DFT results

Crystal & System & Method & Remark & Result \\
\hline
low-density amorphous InGaZnO$_{4}$ (5.24 g/cm³) & O atom (bonded to 1 In, 2 Ga and 1 Zn; to 2 Ga and 1 Zn without the defect; 2.77 Å from the defect) at an O vacancy (charge +2; the missing O was bonded to 2 In and 1 Zn; nearest metals In at 2.0 Å, In at 2.1 Å, Zn at 2.3 Å, Ga at 3.1 Å and Zn at 3.2 Å) & HSE06 on r2SCAN geometries & such values missed their lab check; a learned potential made the glass; includes a lasting rearrangement of the glass; the sign means little, as η is near 1 & quadrupole coupling C_Q of ¹⁷O -2.38 MHz \\
amorphous Ga$_{2}$O$_{3}$ & O atom (bonded to 3 Ga; 3.11 Å from the defect) at an O vacancy (charge 0; the missing O was bonded to 3 Ga; nearest metals Ga at 1.1 Å, Ga at 1.7 Å, Ga at 2.6 Å, Ga at 3.1 Å and Ga at 3.5 Å) & r2SCAN & such values missed their lab check; a learned potential made the glass; the sign means little, as η is near 1 & quadrupole coupling C_Q of ¹⁷O 5.99 MHz; field-gradient asymmetry η 0.94 \\
amorphous In-Ga oxide (In:Ga = 1:1) & O atom (bonded to 2 In and 1 Ga; 3.29 Å from the defect) at an O vacancy (charge 0; the missing O was bonded to 2 In and 1 Ga; nearest metals Ga at 1.7 Å, In at 1.9 Å, In at 2.0 Å, Ga at 3.7 Å and In at 3.7 Å) & LAK on r2SCAN geometries & such values missed their lab check; a learned potential made the glass; the structure isn't a minimum in HSE06 & quadrupole coupling C_Q of ¹⁷O 4.57 MHz \\
amorphous multicomponent oxide with In, Ga and Zn cations in a mole ratio of 2:1:1 & O atom (bonded to 4 In; 2.92 Å from the defect) at an O vacancy (charge +2; the missing O was bonded to 1 In, 1 Ga and 2 Zn; nearest metals Zn at 1.9 Å, In at 2.4 Å, Zn at 2.8 Å, Ga at 2.8 Å and Ga at 3.6 Å) & LAK on r2SCAN geometries & such values missed their lab check; a learned potential made the glass; includes a lasting rearrangement of the glass & quadrupole coupling C_Q of ¹⁷O -2.91 MHz \\